Simulation summary

RbCu4S3 (space group P4/mmm) / DFT-r2SCAN / mean Bader charge on rubidium atoms: 0.81 e / mean Bader charge on copper atoms: 0.52 e / mean Bader charge on sulfur atoms: -0.96 e
Ti<sub>3</sub>W (space group Fm-3m, cubic) / DFT-r2SCAN / mean Bader charge on titanium atoms: 0.87 e / mean Bader charge on tungsten atoms: -2.62 e
TiFe<sub>6</sub>Ge<sub>6</sub> (space group P6/mmm, hexagonal) / DFT-r2SCAN / mean Bader charge on titanium atoms: 1.35 e / mean Bader charge on iron atoms: 0.15 e / mean Bader charge on germanium atoms: -0.38 e
Ba<sub>6</sub>RhP<sub>2</sub>Cl<sub>3</sub> (space group C2/m, monoclinic) / r2SCAN+rVV10 / mean Bader charge on barium atoms: 1.32 e / mean Bader charge on rhodium atoms: -1.58 e / mean Bader charge on phosphorus atoms: -1.86 e / mean Bader charge on chlorine atoms: -0.88 e
RuPt<sub>4</sub> (space group I4/m, tetragonal) / DFT-r2SCAN / mean Bader charge on ruthenium atoms: 0.52 e / mean Bader charge on platinum atoms: -0.13 e
PtGa3 (space group Cmcm) / DFT-r2SCAN / mean Bader charge on platinum atoms: -1.36 e / mean Bader charge on gallium atoms: 0.45 e
BaCoN3 (space group Cmcm) / DFT-r2SCAN / mean Bader charge on barium atoms: 1.48 e / mean Bader charge on cobalt atoms: 0.98 e / mean Bader charge on nitrogen atoms: -0.82 e
CaLaS<sub>2</sub> (space group P4/mmm, tetragonal) / DFT-r2SCAN / mean Bader charge on calcium atoms: 1.47 e / mean Bader charge on lanthanum atoms: 1.65 e / mean Bader charge on sulfur atoms: -1.56 e